Calculations on Ga3AlO6 (space group Cm, #8) ((100) biaxial strain, ε = +1%) with GFN1-xTB (tight binding) yield an average volume per atom of 11.2 Å³ per atom.

Calculations on a sheet of WReSe4 (biaxial in-plane strain ε = +2.4%) with DFT-r2SCAN yield a ⟨dNN⟩ of 2.529 Å, a thickness t measured between outermost atomic centres of 3.640 Å, a shortest Re–neighbor distance in the first coordination shell of 2.507 Å and a largest Re–ligand distance in the first coordination shell of 2.848 Å.

Calculations on Ga5P2As2Sb (space group Cm, #8) ((001) biaxial strain, ε = -3%) with HSE06@PBE yield a calculated electronic band gap of 1.11 eV.

With SevenNet-l3i5 (machine-learned potential), we obtain for WSeO6 (space group P4mm, #99) an average volume per atom of 13.6 Å³ per atom.

Calculations on SrCaRu2O6 (space group P4/mmm, #123) with MACE-MPA-0 (machine-learned potential) (remark: without LO-TO splitting) yield a highest optical phonon frequency at Γ of 679 1/cm.

With DFT-r2SCAN, we obtain for Nb3AsP2 (space group C2) (+0.8% biaxial strain in the (001) plane) a cell length a of 4.816 Å, a cell parameter along the b axis of 11.63 Å, a unit-cell edge length c of 7.518 Å, a volumetric mass density of 6.900 g cm⁻³, a ⟨dNN⟩ of 2.549 Å and a shortest P–neighbor distance in the first coordination shell of 2.530 Å.

Calculations on CsTlFBr (space group P4mm, #99) with DFT (LDA) yield a formation enthalpy of -1.87 eV atom⁻¹.

With PET-OMat-S (machine-learned potential), we obtain for rocksalt niobium monocarbide (space group Fm-3m, #225) ((001) biaxial strain, ε = +0.75%) a lowest zone-center optical phonon frequency (negative if imaginary) of 451.3 1/cm.

Calculations on TiNbCo4 (space group F-43m, #216) with PET-MAD-S 1.6 (machine-learned potential) yield an average volume per atom of 12.1 Å³ per atom.

With RPBE, we obtain for MnFe3 (space group C2/m) (+1.5% uniaxial strain along [001]) a density of states within about 0.4 eV of the Fermi energy of 1.099 states/eV per atom and a maximum atom-resolved spin moment of 2.083 Bohr magnetons.

Calculations on TiWC (space group P3m1, #156) with SevenNet-0 (machine-learned potential) yield a lowest zone-center optical phonon frequency (negative if imaginary) of 188.0 1/cm.

Calculations on YAgOTe (space group P3m1, #156) with r2SCAN+D3(BJ)-ATM yield an average volume per atom of 22.9 Å³ per atom.